Simulation summary

C8H16N2O8S2 (P-1), at 3 GPa by HSE06+D3 → calculated Eg^dir 4.495 eV
Cu2AlBS4 (Aem2) by revTPSS (remark: doubtful: it includes the strain energy of another functional's geometry) → heat of formation -0.46 eV/atom
TaCo2Ni (I-4m2), +1.5% shear strain between [100] and [001] by HISS → calculated band-gap energy 0.00 eV
HfZrSnS3Se3 (Cm) by PBE0 → calculated band-gap energy 1.70 eV
InAl3P2SbAs (Cm), +1% biaxial strain in the (100) plane by PBEsol → conduction-band effective mass 0.13 m₀
Ru3MoN2 (P3m1) by r2SCAN → heat of formation 0.35 eV/atom
YMgAl4 (F-43m), on the lattice of CaMgAl4 by MACE-MPA-0 (machine-learned potential) → longitudinal acoustic velocity (polycrystalline average) 5.615 km/s, polycrystalline transverse sound velocity 2.975 km/s, elastic-constant Debye temperature TD 364.2 K
Cs5AuO2S (P4/mmm) by MACE-MPA-0 (machine-learned potential) → bulk modulus K 21 GPa
UV2 (Fd-3m) by PBEsol → lowest zone-center optical phonon frequency (negative if imaginary) 96.59 1/cm
Co6Cu (C2/m) by EAM (force field) → cell volume per atom 11.2 A^3/atom
PtZrSe3Te (Pm), on the lattice of HfZrSe3Te by MS-B86bl → electronic density of states near the Fermi level (within about 0.2 eV) 0.141 states/eV per atom
Bi2VAlO6 (P4/mmm) by SevenNet-0 (machine-learned potential) → bulk modulus K 174 GPa